formula  space group  system  theory  result
2H-LiTaSe2  -  temperature: 300, bands: hse06, carriers: holes, doping: 19  phonons at Γ and the response to a field (r2SCAN)  static permittivity entered in the AMSET transport calculation 15.2; effective polar optical phonon energy ħω_po 44 meV
Ba1 Bi4 K1 O12 Sr2  #1  -  DFT (r2SCAN)  crystal density 7.35 g/cm^3; energy relative to the most stable decomposition products 16 meV per atom; cohesive energy (E_coh) 4.30 eV per atom; D(EF) 0.14 per eV per atom